Simulation summary

Ti2NbMo5 (I4/mmm), neutral Nb-on-Mo antisite (next to 8 Mo), 32-atom cell, from the pure elements | PBEsol | energy of formation 0.1 eV
Pd9PtNb2 (P4/mmm), neutral missing Nb atom (VNb), supercell size: 24 atoms, reference: pure elements | r²SCAN (remark: doubtful) | energy of formation 2.6 eV
Sn3Ge4 (Cm), neutral missing Ge atom (VGe) (site 2 of 8), supercell of 42 atoms, under tin-rich conditions | PBEsol | energy of formation 1.2 eV
La5Ca3Se8 (R-3m), neutral missing La atom (VLa) (site 3 of 3), supercell size: 32 atoms, reference: pure elements | HSE06 (remark: doubtful: it includes the strain energy of another functional's geometry) | energy of formation 1.6 eV